DFT results

Within transition-state theory on rev-vdW-DF2//r²SCAN+rVV10, the reaction [C4H7O2]* + HfCl4 → Cl* + [C4H7O2]HfCl3 at a full inhibitor layer of butanoic acid (bound by nPrCOOH + OH* → C4H7O2* + H2O; 3.4 per nm²) on amorphous SiO2 with 4.1 OH per nm² (1.45 nm² cell, gas at 10 Pa) (remark: not checked against measurements; an unconfirmed saddle; one patch of a glass that a learned potential made; the slab has a lower form; with estimated vibrations) is found to have an Arrhenius activation energy of the reaction from the adsorbed state at 250 °C of 1.54 eV, a log k (base 10, k in s⁻¹) for the surface reaction from the adsorbed state at 250 °C of -1.7, a log10 of the reverse rate constant in s⁻¹ at 250 °C of 1.3 and a log10 of the reactive sticking probability at 250 °C of -6.5.
The reaction [C11H19O2]* + Mo(CO)6 → [C11H19O2]Mo(CO)5* + CO at a full inhibitor layer of 2,2,6,6-tetramethyl-3,5-heptanedione (enol) (bound by Hthd + OH* → C11H19O2* + H2O; 1.8 per nm²) on amorphous Al2O3 with 7.2 OH per nm² (1.11 nm² cell, gas at 10 Pa) was studied in transition-state theory on r²SCAN+rVV10 (remark: not checked against measurements; one patch of a glass that a learned potential made; the slab has a lower form; with estimated vibrations), where its Arrhenius activation energy of the reaction from the adsorbed state at 250 °C equals 1.98 eV, its log10(A / s⁻¹) for the reaction from the adsorbed state at 250 °C equals 12.3, its log k (base 10, k in s⁻¹) for the surface reaction from the adsorbed state at 250 °C equals -6.8, its log10 of the reverse rate constant in s⁻¹ at 250 °C equals 7.0 and its log10 of the reactive sticking probability at 250 °C equals -20.4.
Within transition-state theory on optB88-vdW//r²SCAN+rVV10, the reaction Mo(CO)6 → Mo(CO)5* + CO at a full inhibitor layer of 2,2,6,6-tetramethyl-3,5-heptanedione (enol) (bound by Hthd + NH2* → C11H19O2* + NH3; 1.7 per nm²), less one molecule per cell, on a-Si₃N₄ surface bearing 4.3 NH₂ groups and 4.3 NH groups per nm² (A = 1.16 nm², P = 10 Pa) (remark: not checked against measurements; its edge-sharing tetrahedra may be unusually reactive; one patch of a glass that a learned potential made; the reference layer relaxed to a lower form; the slab has a lower form; with estimated vibrations) is found to have an Arrhenius activation energy of the reaction from the adsorbed state at 250 °C of 1.19 eV, a log k (base 10, k in s⁻¹) for the surface reaction from the adsorbed state at 250 °C of 0.7, a log10 of the reverse rate constant in s⁻¹ at 250 °C of 9.0 and a log10 of the reactive sticking probability at 250 °C of -8.7.
The reaction RuCp2 → C10H9Ru* + H* (by C-H scission; RuCp2 = bis(cyclopentadienyl)ruthenium) at a full inhibitor layer of acetylacetone (enol) (bound by Hacac → C5H7O2* + ½ H2; 2.5 per nm²), less one molecule per cell, on clean (0001) surface of ruthenium (A = 1.57 nm², P = 10 Pa) was studied in transition-state theory on rev-vdW-DF2//r²SCAN+rVV10 (remark: not checked against measurements; with estimated vibrations), where its Arrhenius activation energy of the reaction from the adsorbed state at 250 °C equals 0.22 eV, its log k (base 10, k in s⁻¹) for the surface reaction from the adsorbed state at 250 °C equals 10.0, its log10 of the reverse rate constant in s⁻¹ at 250 °C equals 10.3 and its log10 of the reactive sticking probability at 250 °C equals -1.0.
The reaction Hf(NMe2)4 → C8H23HfN4* + H* (by C-H scission; Hf(NMe2)4 = tetrakis(dimethylamido)hafnium) at a full inhibitor layer of butanethiol (bound by BuSH → C4H9* + S* + ½ H2; 2.7 per nm²), less one molecule per cell, on bare W(110) (1.48 nm² cell, gas at 10 Pa) was studied in transition-state theory on r²SCAN+rVV10 (remark: not checked against measurements; an unconfirmed saddle; with estimated vibrations), where its Arrhenius activation energy of the reaction from the adsorbed state at 250 °C equals 0.55 eV, its log10(A / s⁻¹) for the reaction from the adsorbed state at 250 °C equals 13.1, its log k (base 10, k in s⁻¹) for the surface reaction from the adsorbed state at 250 °C equals 7.8, its log10 of the reverse rate constant in s⁻¹ at 250 °C equals 5.3 and its log10 of the reactive sticking probability at 250 °C equals -3.9.
The reaction [C11H19O2]* + HfCl4 → Cl* + [C11H19O2]HfCl3* at a full inhibitor layer of 2,2,6,6-tetramethyl-3,5-heptanedione (enol) (bound by Hthd + OH* → C11H19O2* + H2O; 1.7 per nm²) on amorphous HfO₂ with 6.7×10¹⁴ OH/cm² (A = 1.19 nm², P = 10 Pa) was studied in transition-state theory on r²SCAN+rVV10 (remark: not checked against measurements; an unconfirmed saddle; one patch of a glass that a learned potential made; with estimated vibrations), where its Arrhenius activation energy of the reaction from the adsorbed state at 250 °C equals 0.17 eV, its log10(A / s⁻¹) for the reaction from the adsorbed state at 250 °C equals 11.4, its log k (base 10, k in s⁻¹) for the surface reaction from the adsorbed state at 250 °C equals 9.8 and its log10 of the forward turnover frequency in s⁻¹ at 250 °C, neglecting the reverse reaction equals 0.5.